Mn6Si (space group R-3m) by GGA-PBEsol → density of electronic states g(E) within roughly 0.2 eV on either side of the Fermi level 1.280 states/eV per atom, spin polarisation of the electronic states near the Fermi level 63.54 %, largest atomic spin magnetic moment 1.886 μB
orthorhombic Ce₄Pt₃GeIn₂ (space group Amm2) by GGA-PBEsol (remark: doubtful: the average over energy may be far from the value at the Fermi level itself, and can even change the other way) → density of electronic states g(E) within roughly 0.2 eV on either side of the Fermi level 1.902 states/eV per atom
orthorhombic Au₄AgSn (space group Cmmm) by GGA-PBEsol → density of electronic states g(E) within roughly 0.2 eV on either side of the Fermi level 0.296 states/eV per atom
inverse Heusler Ti2FeGa (space group F-43m), +2.4% uniaxial strain along [111] by rVV10 → density of electronic states g(E) within roughly 0.2 eV on either side of the Fermi level 1.666 states/eV per atom, Fermi-surface average of vF 1.443 10⁵ m/s